Q: What does r2SCAN give for pyrochlore Bi2Sn2O7 (Fd-3m) (+2% uniaxial strain along [110], other dimensions held)?
A: The optical transition energy (median) is 6.377 eV, the total energy per atom referenced to zero strain is 4.141 meV per atom and the axial stress under uniaxial loading (tensile positive) is 5.259 GPa.

Q: What does DSH give for CO2 (P42/mnm) (at 8 GPa) (remark: doubtful: the result may have an error that comes from the set-up or the analysis)?
A: The optical transition energy (median) is 15.48 eV.

Task: estimate the PBEsol result for NaLiRaSnTe4 (I-4, No. 82).
Answer: optical transition energy (median) 3.963 eV

Task: estimate the PBEsol result for tetragonal cesium lead bromide.
Answer: optical transition energy (median) 5.003 eV

Q: What does HLE17 give for YInCl6 (C2)?
A: The optical transition energy (median) is 9.546 eV.

Task: estimate the SCAN result for CaTi2O5 (P-1) (on the lattice of CaGe2O5).
Answer: optical transition energy (median) 7.232 eV

Task: estimate the M06-HF result for ScAl3N4 (Amm2, No. 38) (C2-ordered).
Answer: optical transition energy (median) 14.66 eV

Q: What does r2SCAN give for Au2GaAsSe4 (I-4, No. 82) (using the Ag2GaAsSe4 cell parameters)?
A: The optical transition energy (median) is 2.238 eV.